Calculated properties

According to r²SCAN, cleavage on the (10-11) plane of LiNbO3 (R3c) (LiNbO3-type structure, a corrugated cut whose sides interlock by 0.60 Å, with O outermost on both sides) (remark: not checked against measurements; may depend on the slab's thickness; the slab may have begun to change phase, so it may depend on the thickness) has a relaxed work of separation W_sep in the 1×1 surface cell (both surfaces combined) of 2.64 J/m^2. At the PBEsol on rescaled r²SCAN geometries level, cleavage along the (111) plane of CuBe (Pm-3m) (cleaved with a step, in-plane cell dimensions 3.78 × 6.54 Å) (remark: not checked against measurements) shows a Griffith work of fracture after relaxation (both fracture surfaces together, lowest-energy structure identified by r2SCAN) of 4.68 J/m^2. At the r²SCAN+rVV10 on r²SCAN geometries level, cleavage along the (210) plane of ZrC (Fm-3m) (cleaved with a step, in-plane cell dimensions 4.71 × 10.54 Å) (remark: not checked against measurements) shows a Griffith work of fracture after relaxation (both fracture surfaces together, lowest-energy structure identified by r2SCAN) of 5.33 J/m^2. At the r²SCAN+rVV10 on r²SCAN geometries level, cleavage along the (100) plane of RuO2 (P42/mnm) (rutile form, two oxygen-terminated surfaces, layer spacing at the cut 0.50 Å before cleavage) (remark: not checked against measurements) shows a relaxed work of separation W_sep in the 1×1 surface cell (both surfaces combined) of 4.10 J/m^2. According to RPBE on rescaled r²SCAN geometries, brittle cleavage along a (111) sheet of Te solutes occupying Rh lattice sites in Rh (Fm-3m) (Te areal density 4.0 nm⁻², i.e. 1 per 4 in-plane primitive cells, uncharged cell, interlayer spacing 2.19 Å at the cut) (remark: not checked against measurements) has a relaxed cleavage energy (sum over both faces) of 2.56 J/m^2. At the r²SCAN level, cleavage along the (11-20) plane of IrAl3 (P63/mmc) (Na3As-type crystal, split between atomic layers separated by 2.13 Å, exposing iridium and aluminum on each side) (remark: not checked against measurements) shows a relaxed work of separation W_sep in the 1×1 surface cell (both surfaces combined) of 2.66 J/m^2, an ideal work of separation W_sep to create two unrelaxed surfaces of 3.15 J/m^2, a critical cleavage stress σc for rigid separation of 25.3 GPa, a separation δ at maximum traction of 0.54 Å and a rigid decohesion energy per bond crossing the cleavage plane of 0.47 eV. According to r²SCAN, cleavage along the (110) plane of ZnTe (F-43m) (both surfaces Zn–Te terminated, initial interplanar distance 2.16 Å at the cleavage plane) (remark: not checked against measurements) has a relaxed work of separation W_sep in the 1×1 surface cell (both surfaces combined) of 0.644 J/m^2, an ideal work of separation W_sep to create two unrelaxed surfaces of 1.279 J/m^2, a critical cleavage stress σc for rigid separation of 8.78 GPa, a separation δ at maximum traction of 0.6 Å and a rigid decohesion energy per bond crossing the cleavage plane of 1.06 eV. At the r²SCAN level, brittle cleavage along a (111) sheet of Sn solutes occupying Ir lattice sites in Ir (Fm-3m) (Sn areal density 3.91 nm⁻², i.e. 1 per 4 in-plane primitive cells, uncharged cell, interlayer spacing 2.22 Å at the cut) (remark: not checked against measurements) shows a relaxed cleavage energy (sum over both faces) of 3.93 J/m^2.